First-principles data

monoclinic CuIrS2 [P2_1/m] was studied in LC-ωPBE (remark: doubtful), where its calculated widest gap near the Fermi level equals 6.924 eV and its calculated gap between filled and empty levels equals 6.924 eV.
A neutral zinc-on-yttrium antisite defect in cubic Y2CoZn [Fm-3m] (32-atom simulation cell, with respect to the elemental phases) was studied in optB88-vdW (remark: doubtful: it includes the strain energy of another functional's geometry), where its defect formation energy equals 1.17 eV.
Within PET-OMat-S (machine-learned potential), a neutral silver-on-zinc antisite defect (site 1 of 2) in tetragonal AgCuZn2 [I-4m2] (36-atom simulation cell, with respect to the elemental phases) is found to have a defect formation energy of 0.21 eV.
Within GGA-PBEsol, a neutral vacancy on the nickel sublattice in tetragonal VNi [P4/nmm] (supercell of 32 atoms, under nickel-rich conditions) is found to have a defect formation energy of 1.92 eV.
A (110) thin film of Pd4AuCu (approx. thickness 12 Å, Cd instead of the outermost Au) was studied in r²SCAN, where its work function equals 4.87 eV.
The (010) surface of CdHg2Zn2Te5 [R3m] (8.9 Å film) was studied in GGA-PBEsol, where its ionization potential equals 5.11 eV.
Sc4RuIr3 [I4/mmm] was studied in r²SCAN, where its density of states within about 0.4 eV of the Fermi level equals 0.286 states/eV per atom.
A neutral nickel-on-cobalt antisite defect in cubic NbCo4Ni [F-43m] (24-atom simulation cell, with respect to the elemental phases) was studied in LDA (remark: doubtful: it includes the strain energy of another functional's geometry), where its defect formation energy equals -0.10 eV.
Germanium on the antimony site (5-fold site) in orthorhombic Sr2Ir4SnSb3 [C222] (1/9 substitution) was studied in GGA-PBEsol, where its substitution energy equals -0.18 eV.
the tetragonal Li2O (001) surface [P4_2/mnm] (slab thickness = 9.2 Å) was studied in r2SCAN+D4, where its electron affinity equals 1.42 eV.
Within r²SCAN, a neutral vacancy on the oxygen sublattice (site 5 of 5) in orthorhombic Sr4Ti4O11 [Pmm2] (supercell size: 38 atoms) is found to have a density of states within about 0.4 eV of the Fermi level of 0.275 states/eV per atom, a spin polarisation near the Fermi level of 30.58 % and a largest spin moment on one atom of 0.407 μB.
Within rev-vdW-DF2, molybdenum on the scandium site (next to 3 Si and 3 Te) in rhombohedral Sc8Si3Te4Se [R-3m] (1/16 substitution) is found to have a density of states within about 0.4 eV of the Fermi level of 0.428 states/eV per atom.